DFT results

Calculations on gaseous Ru(CH3CH(CH3)O)Cl3 with ωB97M-V//ωB97X-D3(BJ) yield a triplet energy relative to the singlet state of 29.7 kJ/mol.

Calculations on gaseous Ni(SiHCl2)Cl with PBE0-D3(BJ)//ωB97X-D3(BJ) yield a triplet energy relative to the singlet state of 17.2 kJ/mol.

With PBE0-D3(BJ)//ωB97X-D3(BJ), we obtain for gaseous RhH(PH2)Cl3 (remark: a ground state's spin is unsure; a species has a lower, rearranged form) a triplet energy relative to the singlet state of -8.0 kJ/mol.

With PW6B95-D3(BJ)//ωB97X-D3(BJ), we obtain for gaseous Mo(CH3N(CH3)NH)(N(CH3)2)3 a triplet energy relative to the singlet state of 18.7 kJ/mol.